DFT-HSE06 gives Cu on B's site in BN [F-43m] (charge -1, spin 1/2, about Cs symmetry, nucleus: B with 4 N at 1.51 to 1.59 Å, 2.58 Å from the atom with the most spin, mean of 2 alike, the higher in isotropic coupling's size of 2 such) a quadrupole coupling eQVzz/h of ¹¹B of -0.56 MHz, a field-gradient asymmetry η of 0.36, a net spin on the atom (in its Voronoi cell) of 0.001 electrons, a net s spin on the atom (in its PAW sphere) of -0.001 electrons and a net p spin on the atom (in its PAW sphere) of -0.002 electrons.